DFT results

| Formula | Space group | Functional | Result |
|---|---|---|---|
| La6TeI10 | P-1 | HSE | calculated bandgap energy 0.47 eV |
| GeTa2O6 | C2/c | a learned potential, on slabs that it relaxed and DFT didn't | weighted surface energy ⟨γ⟩ from the Wulff construction (slabs optimised with an ML potential, not with DFT) 0.67 J/m²; area fraction of the dominant facet family in the Wulff shape (MLIP-relaxed slabs, no DFT relaxation) 52 %; Wulff shape flatness (MLIP-relaxed slabs, no DFT relaxation) 2.25; elongation of the Wulff polyhedron based on surface slabs relaxed by a machine-learned force field instead of DFT 1.01; equilibrium morphology sphericity (slabs optimised by ML potential, not by DFT) 0.81 |
| NaScMgB3 | P-3m1 | r2SCAN+rVV10 | enthalpy of formation -0.46 eV/atom |
| GdTiTaO6 | P21/c | r²SCAN | D_calc 7.42 g/cm³; decomposition energy ΔE_d (compound minus competing phases) 8 meV/atom; cohesive energy E_c 7.20 eV/atom |